1. rhombohedral Al-Cu compound AlCu [R-3m], (10-10) surface plane, film 4.0 angstroms in thickness: PBEsol work function 4.34 eV
2. hcp Rh [P63/mmc], (0001) surface, 10.8 Å film: rSCAN work function 5.30 eV; vs experimental value: Rh (Fm-3m): work function = 4.98 eV (thermionic)
3. tetragonal niobium monophosphide [I4_1md], (110) surface plane, film 4.7 angstroms in thickness: r2SCAN work function 4.61 eV
4. monoclinic Zr2SSe2Te [Pm], freestanding sheet, 2 layers thick: LDA (remark: doubtful) work function 5.34 eV
5. ZnSiCS [R3m], (11-20) surface, 4.9 Å film: PBE+D3(BJ) work function 4.50 eV
6. tetragonal lanthanum manganese arsenide (LaMnAs) [P4/nmm], (100) surface plane, film 4.0 angstroms in thickness: r2SCAN+rVV10 (remark: doubtful) work function 2.79 eV
7. tantalum niobium tungsten sulfide (TaNbW2S8), neutral Ta_W defect in a sheet, periodic cell with 36 atoms: rev-vdW-DF2 work function 6.01 eV
8. HfC, (110) film, about 10 Å thick: PBEsol work function 3.60 eV
9. tetragonal tin antimonide [I-4m2], (100) surface plane, film 11.9 angstroms in thickness: PBEsol work function 4.32 eV
10. K [Im-3m], (111) surface, 16.8 Å film: r2SCAN (remark: doubtful: the k-mesh, or the interpolation on it, may be too coarse) work function 2.17 eV; vs experimental value: K (A2 (bcc), Im-3m): work function = 2.25 eV (photoelectric)
11. Bi2Sb2SeTe5, neutral Te_Bi defect (next to 1 Se and 5 Te) in a sheet, periodic cell with 20 atoms: HSE06 work function 4.77 eV
12. CoNiGeSi [Pmn21], (010) surface, 15.9 Å film: LDA work function 4.71 eV
13. copper, (110)-oriented slab, thickness ~9 Å, Au replacing the outermost Cu atoms: optB88-vdW work function 5.16 eV
14. GeSb2Se2Te2 [R3m], sheet, 2 layers: rev-vdW-DF2 (remark: doubtful) work function 5.31 eV
15. ZrPtSi2 [Pmn21], (100) surface, 8.1 Å film: PBEsol work function 4.19 eV
16. trigonal carborundum [P3m1], (11-20) surface plane, film 7.7 angstroms in thickness: PBE work function 4.86 eV; vs experimental value: SiC (phase not stated): work function = 3.5 eV (thermionic emission)